Simulation summary

HSE06 run on near-interface V_O at the cation-terminated In₀.₅Ga₀.₅As(001)/Al₂O₃ interface, 0.0 Å into the amorphous Al2O3 from interface 2, the lower cation-terminated (001) face of In0.5Ga0.5As against Al2O3, total charge +1, reaction: H in the O vacancy → the vacancy + H on a nearby anion (remark: one path at one site in one model; the products have a lower arrangement; not checked against measurements) finished: reverse energy barrier = 0.78 eV, energy difference between final and initial states, E_f − E_i = 1.14 eV
r2SCAN run on amorphous In-Zn oxide (In:Zn = 1:3), Zn atom (bonded to 4 O at 1.92 to 2.00 Å) (the lower in coupling of 2 such), defect-free, quenched sample 7 (remark: such values missed their lab check; a learned potential made the glass) finished: C_Q(⁶⁷Zn) = 16.5 MHz, EFG asymmetry parameter η = 0.49
PBEsol + Kubo-Greenwood run on amorphous solid Ti₃₀Al₄₅C₂₅, generated by the melt-quench method, ionic motion neglected (remark: the same calculation in r2SCAN missed its lab check on glasses; some light atoms bonded to each other; a learned potential made the glass) finished: electrical resistivity in the T → 0 limit = 179 μΩ cm
r2SCAN run on In-Ga-Zn oxide (amorphous, 2:1:3 metal atomic ratio), O atom (bonded to 4 Zn; 3.29 Å from the defect) at an O vacancy (charge +2; the missing O was bonded to 2 In and 2 Zn; nearest metals Zn at 1.8 Å, In at 2.6 Å, Zn at 2.6 Å, In at 2.7 Å and In at 3.4 Å) (remark: such values missed their lab check; a learned potential made the glass; includes a lasting rearrangement of the glass) finished: C_Q(¹⁷O) = 2.85 MHz, EFG asymmetry parameter η = 0.55
r2SCAN ΔSCF on r2SCAN+rVV10 geometries run on pristine Co(0001), surface Co atom (bonded to 9 Co, and to Si and I of the adsorbate; 0.1 Å above the adsorbate-free surface's top heavy atom; one of 2 alike) beside reacted SiI4 (split into Si (on Co) and 4 × I (on Co)), surface concentration Γ = 1.19 nm⁻² (remark: its lab check passed, but had no case like this; other products may be lower; about the mean of a spin-split line) finished: ΔE_B(Co 2p3/2) relative to the substrate line = -0.12 eV, initial-state contribution to the Co 2p3/2 core-level shift relative to the substrate peak = -0.15 eV, core-hole screening contribution to the Co 2p3/2 BE shift relative to the substrate signal = 0.03 eV
RPBE on rescaled rev-vdW-DF2 geometries run on inward F diffusion at Mo(111), F areal density 1.9 nm⁻², initial state: most stable surface site, final state: most stable subsurface site no deeper than 2.15 Å (remark: not checked against measurements) finished: overall classical barrier height (ZPE excluded) = 5.80 eV
r2SCAN on r2SCAN+rVV10 geometries run on hydroxyl-covered monoclinic HfO₂(001) with a bridging OH density of 7.6 × 10¹⁴ cm⁻², O atom (in C4H13HfN2O; bonded to H and Hf, and to Hf of the surface) of the adsorbed product of the step O-Hf(NMe2)3* + H2O → O-Hf(NMe2)2(OH)* + HNMe2 (earlier: Hf(NMe2)4 binds at O-H and loses NMe2 as HNMe2), surface concentration Γ = 0.95 nm⁻² (remark: the product may have lower forms) finished: Bader charge on O in the ground state = -1.32 e, Bader charge on O in the core-hole state, including the charge of the hole = -0.82 e, increase in the adsorbate's Bader electron population with the core hole (an overestimate of the charge transfer) = 0.20
optB88-vdW//rev-vdW-DF2 run on surface reaction Rh(CH₂CHCH₂)₃_ads → Rh(CH₂CHCH₂)₂(CH₂CHCH)_ads + H_ads on Rh(111) with 5.1 × 10¹⁴ cm⁻² of preadsorbed O, lateral cell area: 1.57 nm² (remark: the same calculation in rev-vdW-DF2 missed its lab check on clean surfaces' barriers; it binds differently on the clean surface) finished: transition-state energy relative to that on the clean surface, both referenced to the gas phase = 0.08 eV
ωB97M-V/SMD//B3LYP-D4 run on hydrolytic Si–N scission by the acid H₃O⁺(aq) in a SiF₃-NHSi(NH₂)₃ cluster representing silicon nitride, microsolvated by 3 extra waters, 1 mol/L etchant, associative route (remark: this method missed its lab check; in ωB97M-V/SMD it lies below a neighboring minimum, so is no barrier from that side) finished: free energy of the hydrogen-transfer transition state TS2 with respect to the isolated reactants at 25 °C = -23.9 kJ/mol
r2SCAN+rVV10 run on SiO₂(101) (α-cristobalite, 4.9 single silanols/nm²), band of the Si-O stretch of OH bonded to Si (mixed with the bend of OH bonded to Si; motion of the slab's own bonds; 6 modes per cell) at the reacting site before the step O-H* + SiMe3(OEt) → O-SiMe2(OEt)* + CH4, A_cell = 1.6 nm² (remark: such values missed their lab check in r2SCAN+rVV10) finished: lowest harmonic frequency in the band = 890 cm⁻¹, harmonic wavenumber of the highest mode in the band = 956 cm⁻¹, harmonic wavenumber for polarization perpendicular to the surface = 921 cm⁻¹, ω_harm (E ∥ surface) = 913 cm⁻¹
r2SCAN on HSE06 geometries run on ordered Hf₀.₅Zr₀.₅O₂ (No. 7), N_O-La_Zr, polar orthorhombic phase, Hf and Zr in alternate (001) planes, charge +1, spin 1/2, on the O site with 2 Hf and 2 Zr at a mean 2.19 Å, about C1 symmetry, nucleus: O with 2 Zr at 2.01 to 2.24 Å and 1 Hf at 2.10 Å, 2.63 Å from the atom with the most spin (remark: in a test radical the isotropic part was over 25% off the all-electron value) finished: a_iso(¹⁷O) = -7.80 MHz, electron–nuclear dipolar coupling constant T for ¹⁷O (A∥ = A_iso + 2T) = -5.04 MHz
HSE06 run on rhombohedral LaAlO₃, Pdᵢ defect, in the lowest-lying minimum on its diffusion path (remark: rough, as the host's stress is far from linear; depends on the cell's size; not checked against measurements) finished: relaxation volume of the defect with charge +2, electron chemical potential at the VBM = 21.4 Å³, charge-state +2 relaxation volume, Fermi level pinned to the conduction band edge = 18.5 Å³
r2SCAN run on As1 Ga1, Va_Ga-O_As, defect charge 0, point group C3v (remark: another spin is lower in r2SCAN) finished: O–Ga separation averaged over 3 neighbours of the defect's oxygen atom (64-site supercell, single-k-point sampling) = 2.006 Å, net spin magnetic moment = 2 μ_B
HSE06 run on interstitial oxygen near the interface between amorphous ZrO₂ and the underlying amorphous Al₂O₃, 0.9 Å deep in a-Al₂O₃ from interface 1, 2 Al + 1 Zr bonded in charge state +2, 3 Al bonded in charge state -2, E_F = VBM of amorphous ZrO₂, O₂-molecule chemical potential (remark: one site in one model; the defect moves or rebonds away from this site; not checked against measurements) finished: formation energy (q = +2) = -2.23 eV, formation energy (q = 0) = 0.22 eV
binary-encounter-Bethe (BEB) theory on G0W0 levels//ωB97X-D3(BJ) run on gaseous CHFCl, name: chlorofluoromethyl radical (remark: not checked against measurements) finished: total electron-impact ionization cross section Q_ion(10 eV) = 0.0361 Å², total electron-impact ionization cross section Q_ion(12 eV) = 0.161 Å², total electron-impact ionization cross section Q_ion(15 eV) = 0.651 Å², total electron-impact ionization cross section Q_ion(20 eV) = 1.86 Å², total electron-impact ionization cross section Q_ion(30 eV) = 3.93 Å², total electron-impact ionization cross section Q_ion(50 eV) = 5.89 Å²
PBEsol on HSE06 geometries run on Si, Zn_Si-Bi_Si, charge 0, spin 1/2, about Cs symmetry, nucleus: Si with 4 Si at 2.35 to 2.36 Å, 6.05 Å from the atom with the most spin, mean of 2 alike (remark: probably depends on the cell's size; the isotropic part lacks core polarization) finished: isotropic part of the ²⁹Si hyperfine tensor = -4.96 MHz, ²⁹Si anisotropic hyperfine parameter b (with A∥ = a + 2b) = -3.25 MHz
r2SCAN+rVV10 run on t-HfO₂ (P42/nmc) with 12.5% La on cation sites and compensating O vacancies on 3.12% of O sites, the dopants filling successive adjacent cation planes perpendicular to the a axis of the polar phase, no applied stress or strain, modeled with a Hf₂₈La₄O₆₂ cell (remark: not checked against measurements; the tetragonal cell is distorted, and is tetragonal only on average) finished: shortest lattice parameter of the pseudocubic cell = 5.118 Å, intermediate pseudocubic lattice constant = 5.168 Å, longest cell edge in the pseudocubic setting = 5.175 Å
RPBE//r2SCAN+rVV10 run on bare bixbyite Y2O3(111), reaction Y* + 3 HCl(g) + 2 pyridine(g) → Y vacancy holding 3 H + YCl3(py)2(g) (py = pyridine) at a top Y atom (originally bonded to 5 O), 1.94 nm² cell (remark: not checked against measurements) finished: energy change of the overall reaction per etched atom = -2.68 eV
r2SCAN run on gallium zinc oxide (amorphous, 1 Ga per 2 Zn), O atom (bonded to 1 Ga and 3 Zn; 2.82 Å from the defect) (the lower in coupling of 2 such) at an O vacancy (charge 0; the missing O was bonded to 4 Zn; nearest metals Zn at 1.5 Å, Zn at 1.6 Å, Zn at 1.9 Å, Zn at 2.2 Å and Zn at 3.1 Å) (remark: such values missed their lab check; a learned potential made the glass) finished: C_Q(¹⁷O) = -3.29 MHz, EFG asymmetry parameter η = 0.84
harmonic transition-state theory on rev-vdW-DF2 run on elementary step Co(CO)₃(NO)* → Co(CO)₃* + NO* on CoSi(100) (Co/Si termination) precovered with 5.1 CH₃ per nm², lateral cell area: 1.17 nm² (remark: this method missed its lab check on clean surfaces' barriers; the surface itself rearranges; the layer rearranges into a higher form than its reference, and a lower one may exist; an adsorbed state may be short-lived; the barrier may be too high, as the path starts above the reactants' lowest state; the saddle has no imaginary mode on a rigid slab; may be too fast, as any rise to the separated fragments isn't counted; further bonds break past the saddle) finished: log10 of the rate constant of the forward reaction in s⁻¹ at 200 °C = 7.6, log10 of the rate constant of the forward reaction in s⁻¹ at 300 °C = 8.4, log10 of the rate constant of the forward reaction in s⁻¹ at 400 °C = 8.9
TASK run on V_O with added S near the a-HfO₂/a-In₂O₃ interface, 6.5 Å into the a-In₂O₃ from interface 1 (remark: one site in one model; one charge is only metastable; the glass itself may hold the carrier; includes a wider rearrangement of the stack; the same calculation in HSE06 missed its lab check) finished: Fermi level above the amorphous In₂O₃ VBM at which charge states +3 and +2 have equal formation energy = -0.03 eV
r2SCAN run on Ag segregating to the (213̄1) twin boundary of hexagonal close-packed Ru, 1 solute atom per 0.93 nm² (remark: this method missed its lab check) finished: min E_seg vs. substitutional solute in bulk Ru (E_seg < 0: segregation favored) = -0.95 eV
TASK run on carbon substituted for silicon near the interface of SiO₂ with the (112̄0) face of 4H-SiC, distance to interface 2 = 0.6 Å, in a-SiO₂, nearest neighbors 1 × C, 3 × O (remark: one site in one model; involves a charge that breaks a bond of the interface's own; the same calculation in HSE06 missed its lab check) finished: (0/-1) charge transition level above the VBM of 4H-SiC = 1.76 eV
DD-PBE0 on HSE06 geometries run on bixbyite In₂O₃, Ag_In defect, charge +1, spin 1/2, on the In site with 6 O at a mean 2.18 Å, about Ci symmetry, nucleus: In with 6 O at 2.12 to 2.26 Å, 3.34 Å from the atom with the most spin, mean of 2 alike finished: e²Qq/h of ¹¹⁵In = 145 MHz, Voronoi spin population of the atom = -0.001 electrons
r2SCAN on HSE06 geometries run on Ge, N_Ge-Al_Ge, at the measured lattice, charge -1, spin 1/2, about Cs symmetry, nucleus: Ge with 4 Ge at 2.45 Å, 4.06 Å from the atom with the most spin (remark: this charge is never the stable one) finished: Voronoi spin population of the atom = 0.031 electrons
PBEsol run on a single Co adatom on Ta(110) with Sb in a quarter of its top layer (remark: not checked against measurements; the adatom is metastable, as it's lower once it enters or rearranges the surface; the adatom is partly embedded, or the surface buckles under it; functionals disagree on its spin; the added element's arrangement is assumed) finished: activation energy for adatom hopping along the easiest direction = 0.927 eV, activation barrier for atomic exchange between the adatom and the surface layer = 0.247 eV
HSE06 on r2SCAN geometries run on In-Ga-Zn oxide (amorphous, 4:1:1 metal atomic ratio), O atom (bonded to 4 In; 3.17 Å from the defect) at an O vacancy (charge 0; the missing O was bonded to 4 In; nearest metals In at 2.0 Å, In at 2.1 Å, In at 2.5 Å, In at 2.7 Å and Ga at 3.4 Å) (remark: such values missed their lab check; a learned potential made the glass) finished: C_Q(¹⁷O) = 3.07 MHz
HSE06 ΔSCF on HSE06+D3(BJ) geometries run on a-SiO₂/1L-MoS₂ heterostructure, Si atom (bonded to 3 O at 1.62 to 1.66 Å and 1 Si at 2.35 Å; 1.6 Å from the defect's centre; 3.1 Å into the amorphous SiO2 from the interface) at an O vacancy (charge 0; 1.8 Å into the amorphous SiO2 from the interface) in a stack (remark: atoms' shifts narrowly missed their lab check; one small model of the interface; the frozen core made Si's shifts 12% too large in test molecules) finished: ΔBE (Si 2p, same atom, with defect minus without) = -0.82 eV
r2SCAN run on antiferroelectric PbZrO₃, Mo_Zr defect (remark: the spin is unsure) finished: local magnetic moment on the Mo atom in charge state -1, within its PAW sphere = 2.42 μ_B
a mean-field microkinetic model on optB88-vdW//rev-vdW-DF2 (worse than guessing on published processes) run on thermal ALD of IrAl on Al/Ir-terminated IrAl(110) from Ir(acac)(CO)2, then AlH3(N(CH3)3), doses: 10 Pa for 2 s then 100 Pa for 10 s, with 5 s purges, acac: acetylacetonate (remark: this model missed its lab check; growth from the precursor alone may be false; the model has no sink for the precursor's carbon, so any that stays limits growth; the cycles deposit an excess of the co-reactant's metal, off the film's composition, with solid Al2O3 favoured; the co-reactant alone keeps depositing its own metal; not yet steady) finished: net growth per cycle (GPC) of Ir at 200 °C = 1.2 atoms/nm²
optB86b-vdW on r2SCAN geometries run on TaN (P-62m), Fe on Ta's site, the lowest of the inequivalent sites (remark: not checked against measurements; may not be converged with the cell's size) finished: solution energy of Fe relative to bulk Fe and bulk Ta = 2.49 eV
r2SCAN+rVV10 run on non-crystalline SiO₂ with 1 mol of OH per 6 mol of Si (simulation cell Si₃₆O₇₅H₆), reaction Si-O + HBr → Si-Br + H-O of one molecule with one Si-O bond, reacted state of a reactive Si–O bond of 1.61 Å, one chosen for a low product, attacked Si bound to 4 O, leaving O bound to 2 Si, angle 141° to the bond (remark: the glass is a bond-switching model) finished: Bader charge on the attacked Si atom = 3.14 e, q_Bader(leaving O) = -1.48 e, net atomic charge of the molecule's Br from Bader analysis = -0.68 e, Bader charge of the transferred hydrogen = 0.67 e